Calculated properties

r2SCAN+rVV10 gives initially bare 4H-SiC(11-20) slab + 29.8 O nm⁻² (cell area 1.07 nm²) (remark: a rebuilt layer, which a real surface needn't reach) an average Bader charge, before surface modification, on surface Si atoms that receive 1 added O of 2.89 e, a mean Bader charge of surface Si bonded to 1 added O, after modification of 2.93 e, an initial mean bond distance to back-bonded C neighbours, intact bonds, for surface Si that takes up 1 added O of 1.888 Å and an average backbond length to C after the modification for surface Si bound to 1 of the added O (intact backbonds only) of 1.938 Å.
one-shot HSE06 on r2SCAN+rVV10 orbitals and geometries gives a free-standing (101) film of 6 cation layers cut from tetragonal (P42/nmc) HfO2 (indexed on a 3.6 × 3.6 × 5.2 Å cell, with 2 H2O taken up on each face, doped with 2 Gd for Hf and 1 O vacancy per 45 Å² cell, dopants in the outermost cation layer at the face with the lower vacuum level before doping) (remark: not checked against measurements; includes the doped film's leaving its phase) a solution energy E_sol referenced to C-type Gd2O3 and monoclinic HfO2 of -0.826 eV per Gd.